Computed values

## intermediate in the aqueous oxidation of the Si-Si bond of Si(GeH3)(SiH3)(OH)-SiH3 (a cluster model of SiGe) by HO2⁻, 3 further explicit waters, etchant at 1 mol/L, multistep oxidation; at this point: adduct
B3LYP-D4/C-PCM results
distance between the central Si and the leaving Si: 2.356 angstrom

## the reactant complex of the gas-phase oxidative addition MoCp(CO)(NO) + Si2H6 → Mo(SiH3)2Cp(CO)(NO), singlet
ωB97X-D3(BJ) results
length of the Si-Si bond cleaved in the reaction: 2.33 angstrom
Si–Si Mayer bond order (breaking bond): 0.93
r(Mo–Si) for the shorter of the bonds formed in the reaction: 2.50 angstrom
bond order from Mayer analysis of the shorter Mo–Si bond formed on going from reactants to products: 0.73
Mo–Si distance for the longer bond formed in the reaction: 3.81 angstrom
Mayer bond order (MBO) of the longer Mo–Si bond made in the reaction: 0.02

## second transition state in the aqueous cleavage of the Si-Si bond of SiH2(OH)-SiF3 (a cluster model of silicon) by HF2⁻, 3 further explicit waters, etchant at 1 mol/L, associative path; at this point: Si-Si breaks
B3LYP-D4/C-PCM results
distance between the central Si and the leaving Si: 2.894 angstrom
unsigned wavenumber of the imaginary mode: 57 cm^-1

## third intermediate in the aqueous oxidation of the Si-Si bond of SiHF2-SiH3 (a cluster model of silicon) by HO2⁻, 3 further explicit waters, etchant at 1 mol/L, multistep oxidation; at this point: adduct
B3LYP-D4/C-PCM results
distance between the central Si and the leaving Si: 2.367 angstrom
length of the new Si-O bond: 1.803 angstrom
angle between the newly bound group and the leaving group at the reaction center: 87 °

## first transition state in the aqueous cleavage of the Si-Si bond of Si(AsH2)(SiH3)(OH)-SiH3 (a cluster model of silicon with arsenic) by water, 3 further explicit waters, in pure water, direct path with no adduct; at this point: Si-O forms, Si-Si breaks and H transfer
B3LYP-D4/C-PCM results
distance between the central Si and the leaving Si: 3.391 angstrom
unsigned wavenumber of the imaginary mode: 76 cm^-1
interatomic distance r(Si-O) for the developing bond: 1.708 angstrom
angle between the incoming and leaving groups at the reaction center: 170 °

## the third transition state in the aqueous cleavage of the Si-Si bond of SiH(OH)-SiH2 in the ring SiH(OH)(SiH2)4 (a cluster model of amorphous silicon) by F⁻, 3 further explicit waters, etchant at 1 mol/L, associative path; at this point: H transfer
B3LYP-D4/C-PCM results
distance between the central Si and the leaving Si: 4.068 angstrom
unsigned wavenumber of the imaginary mode: 896 cm^-1

## intermediate in the aqueous cleavage of the Si-Si bond of SiH2(OH)-SiH2BH3⁻ (a cluster model of boron-doped silicon) by HF2⁻, 3 further explicit waters, etchant at 1 mol/L, associative path; at this point: adduct
B3LYP-D4/C-PCM results
remark: continuum solvation is poor at so high a charge
distance between the central Si and the leaving Si: 2.355 angstrom
length of the new Si-F bond: 1.920 angstrom
angle between the newly bound group and the leaving group at the reaction center: 92 °

## intermediate in the aqueous cleavage of the Si-Si bond of Si(SiH3)3-SiH3 (a cluster model of silicon) by HF, 3 further explicit waters, etchant at 1 mol/L, associative path; at this point: adduct
B3LYP-D4/C-PCM results
distance between the central Si and the leaving Si: 2.591 angstrom
length of the new Si-F bond: 1.790 angstrom
angle between the newly bound group and the leaving group at the reaction center: 179 °

## first transition state in the aqueous cleavage of the Si-Si bond of Si(OH)3-SiH3 (a cluster model of silicon) by HF2⁻, 3 further explicit waters, etchant at 1 mol/L, associative path; at this point: Si-F forms
B3LYP-D4/C-PCM results
distance between the central Si and the leaving Si: 2.334 angstrom
unsigned wavenumber of the imaginary mode: 107 cm^-1
interatomic distance r(Si-F) for the developing bond: 2.298 angstrom
angle between the incoming and leaving groups at the reaction center: 76 °

## first transition state in the aqueous oxidation of the Si-Si bond of SiH-Si under the dimer of a nine-atom cage cut from Si(100) and capped with H (a cluster model of silicon) by HO2⁻, 3 further explicit waters, etchant at 1 mol/L, multistep oxidation; at this point: Si-O forms
B3LYP-D4/C-PCM results
remark: the vibrations don't confirm a saddle
distance between the central Si and the leaving Si: 2.345 angstrom
unsigned wavenumber of the imaginary mode: 27 cm^-1

## intermediate in the aqueous oxidation of the Si-Si bond of SiH2(SiH3)-SiH3 (a cluster model of silicon) by H2O2 with NH3, 3 further explicit waters, etchant at 1 mol/L, its parts already together, multistep oxidation; at this point: adduct
B3LYP-D4/C-PCM results
distance between the central Si and the leaving Si: 2.346 angstrom
length of the new Si-O bond: 1.995 angstrom
angle between the newly bound group and the leaving group at the reaction center: 92 °

## third transition state in the aqueous cleavage of the Si-Si bond of SiH2(OH)-Si(OH)3 (a cluster model of silicon) by HF2⁻, 3 further explicit waters, etchant at 1 mol/L, associative path; at this point: Si-Si breaks
B3LYP-D4/C-PCM results
distance between the central Si and the leaving Si: 3.367 angstrom
unsigned wavenumber of the imaginary mode: 47 cm^-1

## the second intermediate in the aqueous cleavage of the Si-Si bond of Si(SiH3)F2-SiH3 (a cluster model of silicon) by water (helped by HF), 3 further explicit waters, etchant at 1 mol/L, associative path; at this point: with the bond broken and a new group on the center
B3LYP-D4/C-PCM results
distance between the central Si and the leaving Si: 4.185 angstrom
length of the new Si-O bond: 1.619 angstrom
angle between the newly bound group and the leaving group at the reaction center: 44 °

## third transition state in the aqueous cleavage of the Si-Si bond of SiH2(OH)-Si(SiH3)3 (a cluster model of silicon) by F⁻, 3 further explicit waters, etchant at 1 mol/L, associative path; at this point: H transfer
B3LYP-D4/C-PCM results
distance between the central Si and the leaving Si: 4.091 angstrom
unsigned wavenumber of the imaginary mode: 1314 cm^-1

## second transition state in the aqueous oxidation of the Si-Si bond of SiF-Si at a corner of a ten-atom cage cut from silicon and capped with H, as on a (111) face (a cluster model of silicon) by H2O2, 3 further explicit waters, etchant at 1 mol/L, multistep oxidation; at this point: Si-O forms, Si-Si breaks, O-O breaks and 2 H transfers
B3LYP-D4/C-PCM results
distance between the central Si and the leaving Si: 2.499 angstrom
unsigned wavenumber of the imaginary mode: 352 cm^-1

## second intermediate in the aqueous cleavage of the Si-Si bond of SiH(GeH3)(SiH3)-SiH3 (a cluster model of SiGe) by OH⁻, 3 further explicit waters, etchant at 1 mol/L, associative path; at this point: with the bond broken and a new group on the center
B3LYP-D4/C-PCM results
distance between the central Si and the leaving Si: 4.055 angstrom
length of the new Si-O bond: 1.671 angstrom
angle between the newly bound group and the leaving group at the reaction center: 48 °

## transition state in the aqueous oxidation of the Si-Si bond of Si(OH)3-SiH2BH3⁻ (a cluster model of boron-doped silicon) by peracetic acid, 3 further explicit waters, etchant at 1 mol/L, one-step oxidation; at this point: 2 Si-O bonds form, Si-Si breaks, O-O breaks and 2 H transfers
B3LYP-D4/C-PCM results
distance between the central Si and the leaving Si: 2.415 angstrom
unsigned wavenumber of the imaginary mode: 539 cm^-1
interatomic distance r(Si-O) for the developing bond: 2.174 angstrom
angle between the incoming and leaving groups at the reaction center: 75 °

## gaseous Si2Cl6⁻, doublet, anion of: hexachlorodisilane (HCDS)
ωB97X-D3(BJ) results
silicon–silicon distance: 2.384 angstrom
shortest Si–Cl bond length (central atom to ligand): 2.092 angstrom
maximum Si–Cl distance (central atom to ligand): 2.146 angstrom
smallest Cl-Si-Cl angle (at the central atom): 101 degrees
largest Cl-Si-Cl angle (at the central atom): 105 degrees
smallest Cl-Si-Si angle (at the central atom): 102 degrees

## the second intermediate in the aqueous cleavage of the Si-Si bond of Si(OH)-Si under the dimer of a nine-atom cage cut from Si(100) and capped with H (a cluster model of silicon) by F⁻, 3 further explicit waters, etchant at 1 mol/L, associative path; at this point: with the bond broken and a new group on the center
B3LYP-D4/C-PCM results
distance between the central Si and the leaving Si: 3.955 angstrom
length of the new Si-F bond: 1.638 angstrom
angle between the newly bound group and the leaving group at the reaction center: 152 °

## first intermediate in the aqueous cleavage of the Si-Si bond of SiH2F-SiH3 (a cluster model of silicon) by HF2⁻, 3 further explicit waters, etchant at 1 mol/L, associative path; at this point: adduct
B3LYP-D4/C-PCM results
distance between the central Si and the leaving Si: 2.357 angstrom

## intermediate in the aqueous cleavage of the Si-Si bond of Si(OH)3-SiH3 (a cluster model of silicon) by water (helped by H3PO4), 3 further explicit waters, etchant at 1 mol/L, associative path; at this point: adduct
B3LYP-D4/C-PCM results
distance between the central Si and the leaving Si: 2.442 angstrom

## the intermediate in the aqueous oxidation of the Si-Si bond of Si(SiH3)2(OH)-SiH3 (a cluster model of silicon) by peracetic acid, 3 further explicit waters, etchant at 1 mol/L, multistep oxidation; at this point: adduct
B3LYP-D4/C-PCM results
distance between the central Si and the leaving Si: 2.378 angstrom

## second transition state in the aqueous oxidation of the Si-Si bond of SiH(OH)-SiH2 in the ring SiH(OH)(SiH2)4 (a cluster model of amorphous silicon) by H2O2, 3 further explicit waters, etchant at 1 mol/L, multistep oxidation; at this point: Si-O forms, Si-Si breaks, O-O breaks and H transfer
B3LYP-D4/C-PCM results
distance between the central Si and the leaving Si: 2.473 angstrom
unsigned wavenumber of the imaginary mode: 446 cm^-1

## second intermediate in the aqueous cleavage of the Si-Si bond of SiH2F-SiH3 (a cluster model of silicon) by HF2⁻, 3 further explicit waters, etchant at 1 mol/L, associative path; at this point: with the bond broken and a new group on the center
B3LYP-D4/C-PCM results
distance between the central Si and the leaving Si: 3.818 angstrom

## first intermediate in the aqueous cleavage of the Si-Si bond of SiH(SiH3)(OH)-SiH3 (a cluster model of silicon) by F⁻, 3 further explicit waters, etchant at 1 mol/L, associative path; at this point: adduct
B3LYP-D4/C-PCM results
distance between the central Si and the leaving Si: 2.355 angstrom
length of the new Si-F bond: 1.935 angstrom
angle between the newly bound group and the leaving group at the reaction center: 83 °

## the intermediate in the aqueous oxidation of the Si-Si bond of SiH2(OH)-SiH2PH2 (a cluster model of phosphorus-doped silicon) by HO2⁻, 3 further explicit waters, etchant at 1 mol/L, multistep oxidation; at this point: adduct
B3LYP-D4/C-PCM results
distance between the central Si and the leaving Si: 2.377 angstrom

## intermediate in the aqueous oxidation of the Si-Si bond of SiF-Si at a corner of a ten-atom cage cut from silicon and capped with H, as on a (111) face (a cluster model of silicon) by H2O2, 3 further explicit waters, etchant at 1 mol/L, multistep oxidation; at this point: adduct
B3LYP-D4/C-PCM results
distance between the central Si and the leaving Si: 2.464 angstrom
length of the new Si-O bond: 1.760 angstrom
angle between the newly bound group and the leaving group at the reaction center: 78 °

## first transition state in the aqueous cleavage of the Si-Si bond of Si(OH)3-SiH3 (a cluster model of silicon) by water (helped by F⁻), 3 further explicit waters, etchant at 1 mol/L, associative path; at this point: Si-O forms
B3LYP-D4/C-PCM results
distance between the central Si and the leaving Si: 2.339 angstrom
unsigned wavenumber of the imaginary mode: 87 cm^-1
interatomic distance r(Si-O) for the developing bond: 2.271 angstrom
angle between the incoming and leaving groups at the reaction center: 82 °

## the first transition state in the aqueous oxidation of the Si-Si bond of Si(SiH3)2(OH)-SiH3 (a cluster model of silicon) by H2O2, 3 further explicit waters, etchant at 1 mol/L, multistep oxidation; at this point: Si-O forms and H transfer
B3LYP-D4/C-PCM results
distance between the central Si and the leaving Si: 2.452 angstrom
unsigned wavenumber of the imaginary mode: 256 cm^-1
interatomic distance r(Si-O) for the developing bond: 2.004 angstrom
angle between the incoming and leaving groups at the reaction center: 174 °

## gas-phase oxidative addition CoCp(CO) + Si2H6 → Co(SiH3)2Cp(CO)
ωB97X-D3(BJ) results
Si–Si distance of the broken bond in the product: 2.89 angstrom
MBO of the cleaved Si–Si bond in the product: 0.14
Co-Si distance (shorter new bond in the product): 2.23 Å
Co-Si Mayer bond order (shorter new bond in the product): 0.75
Co-Si distance (longer new bond in the product): 2.24 Å
Co-Si Mayer bond order (longer new bond in the product): 0.76

## third transition state in the aqueous cleavage of the Si-Si bond of SiHF-Si on an edge of a ten-atom cage cut from silicon and capped with H, as on a (100) face (a cluster model of silicon) by F⁻, 3 further explicit waters, etchant at 1 mol/L, associative path; at this point: Si-O forms
B3LYP-D4/C-PCM results
distance between the central Si and the leaving Si: 5.243 angstrom
unsigned wavenumber of the imaginary mode: 53 cm^-1
interatomic distance r(Si-O) for the developing bond: 2.393 angstrom
angle between the incoming and leaving groups at the reaction center: 31 °

## second transition state in the aqueous cleavage of the Si-Si bond of Si(SiH3)F2-SiH3 (a cluster model of silicon) by F⁻ with NH4⁺, 3 further explicit waters, etchant at 1 mol/L, its parts already together, associative path; at this point: Si-O forms and Si-Si breaks
B3LYP-D4/C-PCM results
distance between the central Si and the leaving Si: 3.491 angstrom
unsigned wavenumber of the imaginary mode: 47 cm^-1
interatomic distance r(Si-O) for the developing bond: 2.966 angstrom
angle between the incoming and leaving groups at the reaction center: 102 °